DFT results

* AcGaSi (100) (P2<sub>1</sub>3): r2SCAN meta-GGA WF 3.34 eV
* BaPd<sub>2</sub>Si (110) (Cmcm): r2SCAN meta-GGA WF 2.43 eV
* BaMgPd (P4/nmm), (001) surface: r2SCAN meta-GGA WF 2.15 eV
* D022 tantalum trialuminide (110) (I4/mmm): r2SCAN+rVV10 WF 4.09 eV [measured: TaAl3 (phase not stated): work function = 3 eV (1500 K, approximate)]
* Sr2Ce4Rh11 (P-3m1), (0001) surface: GGA-PBE WF 2.06 eV
* Ni<sub>2</sub>Ga<sub>3</sub> (01-11) (P-3m1), spin polarization neglected: r2SCAN meta-GGA WF 4.49 eV
* SrPd<sub>2</sub>As<sub>2</sub> (102) (I4/mmm): r2SCAN meta-GGA WF 4.06 eV
* CsLu<sub>2</sub>In<sub>3</sub> (001) (I4/mmm): GGA-PBE WF 1.90 eV